Computed values

crystal & system & method & remark & result \\
\hline
Mg at the Σ9 (221)[1-10] symmetric tilt grain boundary in fcc Ir & number of solute atoms per unit GB area = 1.13 nm⁻² & PBEsol & the same calculation in r2SCAN missed its lab check & segregation energy at the most favorable segregation site, referenced to the lowest-energy bulk Ir site (negative means segregation is favorable) -0.20 eV \\
Au diffusion along the coincidence interface of Ir(111) with O-terminated α-quartz SiO2(0001) & matched at 13:4 surface cells, rotated by 13.9°, SiO2 strained by -0.4% and -0.4% & r²SCAN & this method missed its lab check; an idealized interface & segregation energy from the energetically most favorable site in bulk iridium (negative if exothermic) -1.56 eV \\